Computed values

hydroxylated (001) face of anatase-phase TiO2 bearing 4.7 terminal OH groups per square nanometer, surface O atom (bonded to Ti, and to Zr of the adsorbate; accepting an H bond from O; 0.1 Å above the adsorbate-free surface's top heavy atom) beside reacted ZrCp(NMe2)3 (turned into C11H24N3Zr (with H from the slab, on O)), at a coverage of 0.78/nm²
functional: r²SCAN+rVV10
remark: the real surface's full reconstruction is left out; other products may be lower
bond length d(O-Ti): 1.74 Å
oxygen–zirconium bond distance to the adsorbate: 2.33 Å
r(H···A) as hydrogen-bond acceptor from O–H: 1.65 Å